Computed values

Calculations on ScLaBiFeO6 (#146) with MACE-MPA-0 (machine-learned potential) (remark: not the ground state) yield a shear modulus (Hill average) of 52.73 GPa, a Young's modulus (Hill average) of 136.5 GPa, an elastic constant C11 of 239.9 GPa, an elastic constant C12 of 122.0 GPa, an elastic constant C13 of 66.17 GPa and an elastic constant C33 of 112.2 GPa.
With PET-OMAD-S (machine-learned potential), we obtain for RuMoIr2Si8 (#10) (remark: doubtful: it relaxed to a cell whose proportions differ from the given one's by over 8%) a shear modulus (Hill average) of 38.46 GPa, a Young's modulus (Hill average) of 105.0 GPa, a highest zone-centre vibration of the computed cell of 401.6 cm⁻¹ and an energy of mixing from RuMo3Si8 and RuIr3Si8 in the Cmmm structure of 69.37 meV/atom.